* pristine NiSi(010) in the Pnma setting with b as the smallest lattice parameter, C atom (bonded to 2 H, C and S) of intact adsorbed BuSH, coverage 0.89 × 10¹⁴ cm⁻²: PBEsol ΔSCF on r2SCAN+rVV10 geometries (remark: not checked against measurements; the thin slab distorts; the surface is metastable, as it has a lower form; at best metastable, as a reacted form is lower) core-level C 1s binding-energy shift (relative to C bonded to 2 H, C and S in gaseous BuSH, after adding the adsorbate-free surface's work function) -1.22 eV
* α-cristobalite SiO2(101) with 4.9 single silanols per nm², band of the O-H stretch of weakly hydrogen-bonded OH bonded to Si (4 modes per cell) at the reacting site after the step O-H* + MoOCl4 → O-MoOCl3* + HCl, 1.6 nm² cell: rev-vdW-DF2 (remark: not checked against measurements; the product may have lower forms) IR intensity per cell with the field normal to the surface 110 km/mol
* the gas-phase dissociation ZrCl4(CO) → ZrCl3(CO) + Cl: CCSD(T)//ωB97X-D3(BJ) (remark: not checked against measurements) bond strength (BDE, 0 K) 4.61 eV
* bare β-Ga2O3(010), ordered monolayer of the sulfonic acid C12H26O3S (R-SO3H → RSO3* + H*, R = dodecyl, H* on a surface anion), 2.91 molecules per nm², 2 per cell: optB88-vdW on rev-vdW-DF2 geometries (remark: this kind of calculation missed its lab check; such changes were mostly too negative) work function shift ΔΦ on coating (vacuum-level step, excluding band bending) -0.47 eV